Computed values

ilmenite-type NiMnO3 (R-3), temperature: 300; r2SCAN+U (remark: without scattering by spins); lattice thermal conductivity along the most conductive direction at 300 K (BTE, r2SCAN+U) 26.05 W/mK; average κL at 300 K without isotope scattering (r2SCAN+U, phonon BTE) 25.54 W/mK; BTE-calculated LTC along the a axis at 300 K using r2SCAN+U 26.05 W/mK; κ_lat,b (300 K, BTE, r²SCAN+U) 26.05 W/mK; c-axis lattice thermal conductivity at 300 K from the Boltzmann transport equation with r2SCAN+U 23.18 W/mK
V2(SO4)3 (P21/c); r2SCAN+U (remark: without scattering by spins); lattice thermal conductivity along the most conductive direction at 300 K (BTE, r2SCAN+U) 1.86 W/mK
Mg3 Ni1 O4 (I4/mmm), temperature: 300, grain: 20; r2SCAN+U (remark: without scattering by spins); lattice thermal conductivity along the most conductive direction at 300 K (BTE, r2SCAN+U) 38.11 W/mK; average κL at 300 K without isotope scattering (r2SCAN+U, phonon BTE) 38.95 W/mK; BTE-calculated LTC along the a axis at 300 K using r2SCAN+U 38.11 W/mK; κ_lat,b (300 K, BTE, r²SCAN+U) 38.11 W/mK; c-axis lattice thermal conductivity at 300 K from the Boltzmann transport equation with r2SCAN+U 35.14 W/mK
H1 K1 O8 P2 Ti1 (Pc), temperature: 300; r2SCAN+U; lattice thermal conductivity along the most conductive direction at 300 K (BTE, r2SCAN+U) 1.61 W/mK; average κL at 300 K without isotope scattering (r2SCAN+U, phonon BTE) 1.09 W/mK; four-phonon scattering fraction for heat-carrying modes at 300 K from the Boltzmann transport equation with r2SCAN+U 27.0 %; mean free path at which the normalized cumulative κph reaches 0.5 at 300 K in r²SCAN+U BTE calculations 1.1 nm; BTE-calculated LTC along the a axis at 300 K using r2SCAN+U 1.46 W/mK; κ_lat,b (300 K, BTE, r²SCAN+U) 0.70 W/mK
Na2 Ni3 O5 (P-1), temperature: 300; r2SCAN+U (remark: without scattering by spins); lattice thermal conductivity along the most conductive direction at 300 K (BTE, r2SCAN+U) 10.64 W/mK; average κL at 300 K without isotope scattering (r2SCAN+U, phonon BTE) 7.78 W/mK; BTE-calculated LTC along the a axis at 300 K using r2SCAN+U 7.09 W/mK; κ_lat,b (300 K, BTE, r²SCAN+U) 10.64 W/mK; c-axis lattice thermal conductivity at 300 K from the Boltzmann transport equation with r2SCAN+U 7.10 W/mK
Li2WO4 (lithium tungsten oxide) (Fd-3m), temperature: 300; r2SCAN+U; lattice thermal conductivity along the most conductive direction at 300 K (BTE, r2SCAN+U) 1.93 W/mK; average κL at 300 K without isotope scattering (r2SCAN+U, phonon BTE) 1.95 W/mK; four-phonon scattering fraction for heat-carrying modes at 300 K from the Boltzmann transport equation with r2SCAN+U 17.6 %; mean free path at which the normalized cumulative κph reaches 0.5 at 300 K in r²SCAN+U BTE calculations 4.1 nm; BTE-calculated LTC along the a axis at 300 K using r2SCAN+U 1.93 W/mK; κ_lat,b (300 K, BTE, r²SCAN+U) 1.93 W/mK
Ni1 O4 Te1 (I41md), temperature: 300; r2SCAN+U (remark: without scattering by spins); lattice thermal conductivity along the most conductive direction at 300 K (BTE, r2SCAN+U) 19.97 W/mK; average κL at 300 K without isotope scattering (r2SCAN+U, phonon BTE) 19.06 W/mK; BTE-calculated LTC along the a axis at 300 K using r2SCAN+U 17.90 W/mK; κ_lat,b (300 K, BTE, r²SCAN+U) 17.90 W/mK; c-axis lattice thermal conductivity at 300 K from the Boltzmann transport equation with r2SCAN+U 19.97 W/mK
Cu1 Li1 O6 V2 (R3), temperature: 300; r2SCAN+U; lattice thermal conductivity along the most conductive direction at 300 K (BTE, r2SCAN+U) 4.02 W/mK; average κL at 300 K without isotope scattering (r2SCAN+U, phonon BTE) 3.47 W/mK; four-phonon scattering fraction for heat-carrying modes at 300 K from the Boltzmann transport equation with r2SCAN+U 14.0 %; mean free path at which the normalized cumulative κph reaches 0.5 at 300 K in r²SCAN+U BTE calculations 21.0 nm; BTE-calculated LTC along the a axis at 300 K using r2SCAN+U 4.02 W/mK; κ_lat,b (300 K, BTE, r²SCAN+U) 4.02 W/mK